formula  theory  remark  zero-frequency dielectric constant
amorphous 37.2Y2O3-42.3ZrO2-8.8Lu2O3-11.7TiO2 (mol%)  DFT (r2SCAN)  a learned potential made the glass  19.3
amorphous Si53N39O8 (density 2.788 g/cm³)  DFT (r2SCAN)  a learned potential made the glass  10.3
amorphous 57.7Ta2O5-29.3ZrO2-4.9Al2O3-8.1SiO2 (mol%)  DFT (r2SCAN)  a learned potential made the glass  16.9
amorphous Ta39La35Si26 oxide  DFT (r2SCAN)  a learned potential made the glass  15.3
amorphous 79Al2O3-11.4Lu2O3-9.5SiO2 (mol%)  DFT (r2SCAN)  a learned potential made the glass  8.77
amorphous Ge38Te32Se30  DFT (r2SCAN)  a learned potential made the glass  18.0
amorphous 41.8La2O3-58.2TiO2 (mol%)  DFT (r2SCAN)  a learned potential made the glass  25.1
amorphous In70Ga13Sn12W5 oxide  DFT (r2SCAN)  a learned potential made the glass  16.0
amorphous Al65Si35 oxynitride with 48% N  DFT (r2SCAN)  a learned potential made the glass  9.16
amorphous 43.9B2O3-56.1ZnO (mol%)  DFT (r2SCAN)  a learned potential made the glass  7.29
amorphous 79SnO2-21ZrO2 (mol%)  DFT (r2SCAN)  a learned potential made the glass  15.4
amorphous As30Ge11Te59  DFT (r2SCAN)  a learned potential made the glass  21.6
amorphous 39.9Al2O3-40.6TiO2-19.6HfO2 (mol%)  DFT (r2SCAN)  a learned potential made the glass  15.6
amorphous 40.7SnO2-27.5ZnO-22SiO2-9.9Ga2O3 (mol%)  DFT (r2SCAN)  a learned potential made the glass  11.8
amorphous 51.5Al2O3-48.5SiO2 (mol%)  DFT (r2SCAN)  a learned potential made the glass  7.29
amorphous Si0.84Ba0.06Al0.05B0.05O1.328N0.375  DFT (r2SCAN)  a learned potential made the glass  5.68